Ce4Fe3B6 in R-3m
functional: r2SCAN
misfit strain ε on Ni(111) (optimal simple match with symmetry preserved): 6.6 %